First-principles data

Crystal & Space group & System & Theory & Remark & Result \\
\hline
Hf2ZrN & Immm & - & DFT-r2SCAN & - & electronic density of states near the Fermi level (within about 0.2 eV) 0.533 states/eV per atom; average vF 3.436 10⁵ m/s \\
TlIrTe2 & P-3m1 & - & DFT-r2SCAN & - & electronic density of states near the Fermi level (within about 0.2 eV) 0.208 states/eV per atom; average vF 4.046 10⁵ m/s \\
Cu4ZnSn & F-43m & - & DFT-r2SCAN & - & electronic density of states near the Fermi level (within about 0.2 eV) 0.198 states/eV per atom; direction-averaged ωp 5.792 eV; direction-averaged ρλ 14.69 10⁻¹⁶ Ω m² \\
BaY4Ca & P4/mmm & - & PBEsol+SOC & - & electronic density of states near the Fermi level (within about 0.2 eV) 1.766 states/eV per atom \\
ZnRh2 & Fd-3m & - & DFT-HSE06 & - & electronic density of states near the Fermi level (within about 0.2 eV) 0.585 states/eV per atom \\
Ti4B2PSe & P-6m2 & - & DFT-r2SCAN & - & electronic density of states near the Fermi level (within about 0.2 eV) 0.492 states/eV per atom \\
Ti2MoSn & P4/mmm & - & optB86b-vdW & - & electronic density of states near the Fermi level (within about 0.2 eV) 0.622 states/eV per atom; average vF 3.081 10⁵ m/s \\
Pd3Sn & I4/mmm & keeping the Ni3Sn lattice & r2SCAN+rVV10 & - & electronic density of states near the Fermi level (within about 0.2 eV) 0.238 states/eV per atom; average vF 10.62 10⁵ m/s \\
Sc2AsSe & P63/mmc & on the lattice of Sc2AsTe & SCAN & - & electronic density of states near the Fermi level (within about 0.2 eV) 0.556 states/eV per atom \\
V2Ta3 & R-3m & - & GAM & - & electronic density of states near the Fermi level (within about 0.2 eV) 1.568 states/eV per atom \\
TaAu & P4/nmm & - & DFT-PBEsol & - & electronic density of states near the Fermi level (within about 0.2 eV) 0.984 states/eV per atom; average vF 2.861 10⁵ m/s; direction-averaged ωp 4.365 eV; ħω_p,ab 4.935 eV; ħω_p,c 2.908 eV; direction-averaged ρλ 9.691 10⁻¹⁶ Ω m² \\
Co2HfGa & P4/mmm & biaxially strained by -3% in the (001) plane & DFT-PBEsol & - & electronic density of states near the Fermi level (within about 0.2 eV) 0.499 states/eV per atom; average vF 3.728 10⁵ m/s; elastic strain energy 14.90 meV atom⁻¹; mean biaxial stress (tension positive) -7.162 GPa \\
1T-tantalum(IV) selenide & - & +2% uniaxial strain parallel to [1-100] & rev-vdW-DF2 & - & electronic density of states near the Fermi level (within about 0.2 eV) 0.556 states/eV per atom; average vF 4.939 10⁵ m/s; elastic strain energy 3.581 meV atom⁻¹; σ_uniaxial (tensile > 0) 2.434 GPa \\
Nb3Ru & Fm-3m & - & DFT-r2SCAN & - & electronic density of states near the Fermi level (within about 0.2 eV) 0.571 states/eV per atom; average vF 5.349 10⁵ m/s; direction-averaged ωp 5.894 eV; direction-averaged ρλ 9.686 10⁻¹⁶ Ω m² \\
Ti4AuSnC2 & P-6m2 & keeping the V4AuSnC2 lattice & rVV10 & - & electronic density of states near the Fermi level (within about 0.2 eV) 0.660 states/eV per atom \\
W3N & P6322 & - & r2SCAN+SOC & - & electronic density of states near the Fermi level (within about 0.2 eV) 0.496 states/eV per atom \\
NbCo2Zn & Fm-3m & biaxially strained by -1.2% in the (001) plane & DFT-r2SCAN & - & electronic density of states near the Fermi level (within about 0.2 eV) 0.472 states/eV per atom; average vF 2.934 10⁵ m/s; electron spin polarization in an energy window around EF 69.46 %; largest on-site spin moment 0.776 μB; elastic strain energy 2.508 meV atom⁻¹; mean biaxial stress (tension positive) -2.654 GPa \\
AlLa2 & C2/c & - & HISS+SOC & - & electronic density of states near the Fermi level (within about 0.2 eV) 0.844 states/eV per atom \\
SrMg2Sn2 & I4/mmm & +1.2% uniaxial strain parallel to [110] & vdW-DF-cx & - & electronic density of states near the Fermi level (within about 0.2 eV) 0.377 states/eV per atom; elastic strain energy 0.591 meV atom⁻¹; σ_uniaxial (tensile > 0) 0.544 GPa \\
InNiF6 & R-3 & +1.5% uniaxial strain along [0001] & N12 & - & electronic density of states near the Fermi level (within about 0.2 eV) 0.521 states/eV per atom; electron spin polarization in an energy window around EF 100 %; largest on-site spin moment 0.791 μB \\
Sc3As2S & Immm & at a pressure of 15 GPa & DFT-PBEsol & - & electronic density of states near the Fermi level (within about 0.2 eV) 0.261 states/eV per atom \\
PtIr2 & P-3m1 & - & DFT (LDA) & - & electronic density of states near the Fermi level (within about 0.2 eV) 1.097 states/eV per atom; average vF 5.012 10⁵ m/s \\
Sr2PtP & Amm2 & - & DFT (LDA) & - & electronic density of states near the Fermi level (within about 0.2 eV) 0.569 states/eV per atom; average vF 3.087 10⁵ m/s \\
CaNiAu & Imma & - & DFT-r2SCAN & - & electronic density of states near the Fermi level (within about 0.2 eV) 0.454 states/eV per atom; direction-averaged ωp 3.424 eV; direction-averaged ρλ 20.54 10⁻¹⁶ Ω m² \\
Ag2CuZn & C2/m & - & PBEsol+SOC & - & electronic density of states near the Fermi level (within about 0.2 eV) 0.263 states/eV per atom \\
Sc2GeS & R-3m & - & DFT-HSE06 & - & electronic density of states near the Fermi level (within about 0.2 eV) 0.175 states/eV per atom; average vF 6.198 10⁵ m/s \\
PdAuO2 & C2/m & - & vdW-DF-cx & - & electronic density of states near the Fermi level (within about 0.2 eV) 0.261 states/eV per atom \\
nickel monoaluminide (NiAl) & Pmmn & - & OFR2 & - & electronic density of states near the Fermi level (within about 0.2 eV) 0.575 states/eV per atom; average vF 4.436 10⁵ m/s \\
YZn2Al & R-3m & keeping the YPd2Al lattice & MS-B86bl & - & electronic density of states near the Fermi level (within about 0.2 eV) 0.405 states/eV per atom; average vF 6.380 10⁵ m/s \\
CrSn2 & P6222 & - & r2SCAN+rVV10 & not the ground state & electronic density of states near the Fermi level (within about 0.2 eV) 0.577 states/eV per atom; electron spin polarization in an energy window around EF -1.73 %; largest on-site spin moment 3.906 μB \\
YPd2AlGa2 & P-3m1 & keeping the YPd2ZnGa2 lattice & WC & - & electronic density of states near the Fermi level (within about 0.2 eV) 0.476 states/eV per atom \\
ZrIr2 & Cmmm & keeping the TiIr2 lattice & vdW-DF-C09 & - & electronic density of states near the Fermi level (within about 0.2 eV) 0.527 states/eV per atom \\